Simulation summary

| compound | symmetry | functional | bulk modulus [GPa] |
|---|---|---|---|
| MgMnPd | P4/nmm, No. 129 | r2SCAN | 86 |